Calculated properties

CdCa4 (space group P-1) by WC → density of states within about 0.4 eV of the Fermi energy 1.009 states/eV per atom